Simulation summary

| Compound | Symmetry | Method | V/N [Å³/atom] |
|---|---|---|---|
| AgSr2Zn | No. 38 | GGA-PBEsol | 30.2 |